Calculations on orthorhombic Mn4Ca2N2AsP [Amm2] with PET-OMat-S (machine-learned potential) (remark: not the ground state) yield a volume per atom of 13 Å³/atom. Calculations on marcasite-type ruthenium dinitride ([001] axis strained by +4.5%, remaining dimensions unchanged) with HSE12s yield a D(E) averaged from about 0.2 eV below to about 0.2 eV above EF of 0.189 states/eV per atom, a strain energy Es of 25.91 meV atom⁻¹ and a uniaxial stress (tension positive) of 20.45 GPa. Calculations on rhombohedral SnIn2CdO6 [R-3] with DFT (PBEsol) yield a shear modulus (VRH average) of 55.75 GPa, a Hill-averaged Young's modulus of 146.8 GPa, a C11 of 245.2 GPa, a C12 of 122.2 GPa and a C13 of 75.22 GPa. With DFT (PBEsol), we obtain for triclinic Li2NaH3I2ClBr3 [P1] a mean Na–neighbor distance (4 nearest neighbors) of 2.919 angstrom. Calculations on cubic CuRhMo6 [Pm-3] with HISS yield a D(E) averaged from about 0.2 eV below to about 0.2 eV above EF of 0.835 states/eV per atom. Calculations on orthorhombic B4P3N [Imm2] (+2% equibiaxial strain in (010)) with rVV10 (remark: without LO-TO splitting) yield a highest optical phonon frequency at Γ of 1033 1/cm. Calculations on tetragonal Cd2Cs2F4BrCl [I4mm] (at the lattice parameters of Rb2Cd2F4BrCl) with HSE06+BSE yield a n(589 nm) with excitonic effects of 1.774. Calculations on tetragonal In4Sr3BaN4 [I4mm] with HSE06 hybrid DFT yield a ΔEf of -0.4 eV per atom.